First-principles data

Calculations on a (010)-oriented surface of Al3CoCuRh in Amm2, orthorhombic (4.1 Å slab) with DFT-LDA yield a density of states within about 0.2 eV of the Fermi level of 0.615 states/eV per atom.
With HSE06 hybrid DFT, we obtain for a (10-10)-oriented surface of IrSrZn2 in R-3m, rhombohedral (9.9 Å slab) a density of states within about 0.2 eV of the Fermi level of 0.296 states/eV per atom.
With r2SCAN meta-GGA, we obtain for a (100)-oriented surface of CuIr3Zn4 in I4/mmm, tetragonal (4.2 Å slab) a density of states within about 0.2 eV of the Fermi level of 0.756 states/eV per atom.
Calculations on a (100)-oriented surface of B3Hf2 in Cmcm, orthorhombic (3.4 Å slab) with HSEsol yield a density of states within about 0.2 eV of the Fermi level of 0.307 states/eV per atom.
Calculations on a (11-20)-oriented film of AuBa3 (around 14 Å in thickness) with HSE06 hybrid DFT yield a density of states within about 0.2 eV of the Fermi level of 1.055 states/eV per atom.
With DFT (PBEsol), we obtain for Hf3PdRu2 in P4/mmm, tetragonal a density of states within about 0.2 eV of the Fermi level of 0.583 states/eV per atom, a shear modulus (Hill average) of 68.39 GPa, a Young's modulus (Hill average) of 183.3 GPa, an elastic constant C11 of 316.1 GPa, an elastic constant C12 of 118.7 GPa and an elastic constant C13 of 157.4 GPa.
With HSE06 hybrid DFT, we obtain for the (100) surface of CuInGa3 in P21/m (11.9 Å film) a density of states within about 0.2 eV of the Fermi level of 0.282 states/eV per atom.
Calculations on a (10-10)-oriented surface of Ca2Cu3Zn in P63/mmc, hexagonal (9.2 Å slab) with r²SCAN+rVV10 (remark: doubtful) yield a density of states within about 0.2 eV of the Fermi level of 0.519 states/eV per atom.
With rev-vdW-DF2, we obtain for a (10-10)-oriented surface of ScTi2Zn6 in P6/mmm, hexagonal (12.7 Å slab) a density of states within about 0.2 eV of the Fermi level of 1.021 states/eV per atom.
Calculations on a (10-11)-oriented film of Si2Y (~8 Å thick, outermost Si replaced by Sn) with HSE06 hybrid DFT yield a density of states within about 0.2 eV of the Fermi level of 0.369 states/eV per atom.
Calculations on a (101)-oriented film of CaCoSb2 (roughly 8 angstroms thick, using the ordered phase's crystallographic axes, outermost antimony atoms replaced by tin) with r2SCAN meta-GGA yield a density of states within about 0.2 eV of the Fermi level of 0.488 states/eV per atom.
Calculations on CrIr4 in I4/m, tetragonal with DFT (PBEsol) yield a density of states within about 0.2 eV of the Fermi level of 0.941 states/eV per atom, a shear modulus (Hill average) of 223.6 GPa, a Young's modulus (Hill average) of 557.8 GPa, an elastic constant C11 of 637.5 GPa, an elastic constant C12 of 196.4 GPa and an elastic constant C13 of 267.0 GPa.
With r2SCAN meta-GGA, we obtain for a (0001)-oriented film of Ag3Cu (~9 Å thick, outermost Ag replaced by Au) a density of states within about 0.2 eV of the Fermi level of 0.214 states/eV per atom.
Calculations on Al2Ga2LaY in P-3m1, trigonal with DFT-LDA yield a density of states within about 0.2 eV of the Fermi level of 0.535 states/eV per atom.
Calculations on a (001)-oriented surface of CeLiSn2 in Cmcm, orthorhombic (6.8 Å slab) with DFT (PBEsol) yield a density of states within about 0.2 eV of the Fermi level of 2.765 states/eV per atom, a spin polarisation near the Fermi level of 74.51 % and a largest spin moment on one atom of 0.697 μB.
With HISS, we obtain for a (100)-oriented surface of CuGaZr in Pnma, orthorhombic (9.7 Å slab) a density of states within about 0.2 eV of the Fermi level of 0.605 states/eV per atom.
With r²SCAN+SOC, we obtain for a (100)-oriented surface of NTaW in P4/nmm, tetragonal (4.6 Å slab) a density of states within about 0.2 eV of the Fermi level of 0.657 states/eV per atom.
With HSE06 hybrid DFT, we obtain for a (101)-oriented surface of Ga4La9 in I4/m, tetragonal (9.3 Å slab) a density of states within about 0.2 eV of the Fermi level of 0.856 states/eV per atom.
Calculations on a (110)-oriented surface of AlC2Hf in P4/mmm, tetragonal (13.5 Å slab) with r2SCAN meta-GGA yield a density of states within about 0.2 eV of the Fermi level of 0.572 states/eV per atom.
Calculations on a (110)-oriented surface of CrZnZr2 in P4/mmm, tetragonal (11.5 Å slab) with HSE06 hybrid DFT yield a density of states within about 0.2 eV of the Fermi level of 0.509 states/eV per atom, a spin polarisation near the Fermi level of -30.00 % and a largest spin moment on one atom of 3.686 μB.
With r²SCAN+D3(BJ)-ATM, we obtain for a (110)-oriented surface of AgAl2V in P4/mmm, tetragonal (3.9 Å slab) a density of states within about 0.2 eV of the Fermi level of 0.305 states/eV per atom.
Calculations on FeMoTi2 in P4/mmm, tetragonal with HSE06 hybrid DFT yield a density of states within about 0.2 eV of the Fermi level of 0.653 states/eV per atom and a mean Fermi velocity of 5.672 10⁵ m/s.
With HSE06 hybrid DFT, we obtain for the (0001) surface of Ir2Rh in P-3m1 (19.8 Å film) a density of states within about 0.2 eV of the Fermi level of 0.877 states/eV per atom.
Calculations on the (100) surface of AgInBi in Immm (8.3 Å film) with r2SCAN meta-GGA (remark: doubtful) yield a density of states within about 0.2 eV of the Fermi level of 0.398 states/eV per atom.